Computed values

MnCoPd2 (space group Pmmm) | LAK | magnetization M: 1.67 μB/atom
FeCoNi₂ (space group Pmmm), biaxially strained by -3% in the (001) plane | PBEsol (remark: doubtful) | magnetization M: 1.38 μB/atom